1. aqueous [ZrF5(H2O)]⁻, octahedral, singlet: ωB97M-V/SMD//B3LYP-D4 with no outer waters smallest Zr–F Wiberg bond index (WBI) 0.61, maximum Zr–F Wiberg bond index 0.69, Zr–O(water) Wiberg bond order 0.29